[DFT (PBE)] orthorhombic Co4NiSi10 (Immm): density of states within about 0.4 eV of the Fermi energy = 0.278 states/eV per atom
[PW91] monoclinic Cu4BiAs3S4 (Pm), +1.6% biaxial strain in the (001) plane (remark: doubtful: the average over energy may be far from the value at the Fermi level itself, and can even change the other way): density of states within about 0.4 eV of the Fermi energy = 0.125 states/eV per atom
[RPBE] Ru11Pt (Pmm2): density of states within about 0.4 eV of the Fermi energy = 0.933 states/eV per atom
[PW91] trigonal Ta2WCo9 (P-3m1): density of states within about 0.4 eV of the Fermi energy = 0.994 states/eV per atom
[DFT (PBEsol)] monoclinic Pt4Ni4Ge3Si5 (Pm), +1.2% uniaxial strain along [010]: density of states within about 0.4 eV of the Fermi energy = 0.284 states/eV per atom, energy relative to the unstrained structure = 0.697 meV/atom, stress along the uniaxial loading direction (positive for tension) = 1.385 GPa
[PBE+D3(BJ)] orthorhombic TaW2MoS8 (Pmm2), +2.4% uniaxial strain along [100]: density of states within about 0.4 eV of the Fermi energy = 0.218 states/eV per atom, energy relative to the unstrained structure = 6.398 meV/atom, stress along the uniaxial loading direction (positive for tension) = 4.850 GPa
[PW91] monoclinic Fe3Pt2Pd3Ag4 (P2/m) (remark: not the ground state): density of states within about 0.4 eV of the Fermi energy = 0.887 states/eV per atom, spin polarisation near the Fermi level = -65.36 %, maximum atom-resolved spin moment = 3.099 μB
[DFT (PBEsol)] MnFePtCo (P4mm), -2.4% biaxial strain in the (100) plane (remark: doubtful): density of states within about 0.4 eV of the Fermi energy = 0.965 states/eV per atom, maximum atom-resolved spin moment = 3.128 μB, energy relative to the unstrained structure = 14.23 meV/atom, average of the two in-plane principal stresses (tension taken as positive) = -7.242 GPa